We ran r2SCAN on EuCa₃N₂I₂ in P3m1 and found that its modulus of the Eu atomic spin moment with SO coupling is 6.64 Bohr magnetons and its net μ_spin (SOC) is 6.98 μB per formula unit.
We ran r2SCAN+rVV10 on EuKBr₃ in R-3 and found that its m_e* is 0.38 mₑ.
When MgAc₂H₈ in Imm2 is calculated with r2SCAN shifted to the HSE06 gap, the refractive index n along [100] at λ = 589 nm is 2.34, the n_b(589 nm) is 2.37 and the n_c(589 nm) is 2.42.
When kalicinite (KHCO₃) is calculated with r2SCAN+rVV10, the in-plane electron mass is 0.94 mₑ, the density of states effective mass for electrons is 0.88 mₑ, the effective density of states at the conduction band edge at 300 K is 2.1e+19 per cm³, the CB1–CB2 separation is 0.20 eV, the m_h is 5.0 mₑ and the in-plane hole mass is 8.4 mₑ.
We ran r2SCAN on Ba4HfNb9O18 in P4/mmm and found that its plasma frequency is 2.59 eV, its v_F,rms is 4.94 ×10⁵ m/s, its electrical resistivity times electron MFP is 37.5 ×10⁻¹⁶ Ω m², its plasma frequency along the direction where it is lowest is 0.49 eV, its largest principal value of ω_p is 3.15 eV and its ρλ product along the best axis is 25.5 ×10⁻¹⁶ Ω m².
We ran r2SCAN on the 121Sb Mössbauer spectrum of Ag2GaSbS4 in Pmn21 and found that its isomeric shift of Sb referred to InSb is -5.70 mm/s, its Sb quadrupole coupling constant is 7.56 mm/s, its main component V_zz of the EFG tensor at Sb is -17.3 ×10²¹ V/m² and its EFG asymmetry parameter η at the Sb site is 0.15.
We ran r2SCAN on CaPd4Si12 in Im-3 and found that its E_form is -0.1 eV/atom.
When C₁₀H₁₄O₅ in P-1 is calculated with r2SCAN+rVV10, the elastic stiffness C24 is 2.6 GPa, the elastic stiffness C25 is -2.0 GPa, the elastic stiffness C26 is 2.0 GPa, the elastic stiffness C34 is 1.3 GPa, the elastic stiffness C35 is -1.4 GPa and the elastic stiffness C36 is -0.8 GPa.